Computed values

When Zr3NiO (Cmcm) (r2SCAN structure, axes a < c < b) is calculated with PBEsol + Boltzmann transport with a constant mean free path (remark: not checked against measurements), the transverse ordinary magnetoresistance Δρ/ρ0 (three-axis mean, B × mean free path = 100 T·nm) is 1.3 %, the transverse ordinary magnetoresistance Δρ/ρ0 (three-axis mean, B × mean free path = 1000 T·nm) is 35 %, the orbital Δρ∥/ρ0 averaged over three axes at Bℓ = 100 T·nm is 0.46 % and the orbital Δρ∥/ρ0 averaged over three axes at Bℓ = 1000 T·nm is 8.1 %.